1. LaAs2 (No. 14), temperature: 800: Boltzmann equation in r²SCAN+rVV10 mean width of the phonons, as a share of their frequency, at 800 K by the Boltzmann equation in r2SCAN 3.82 %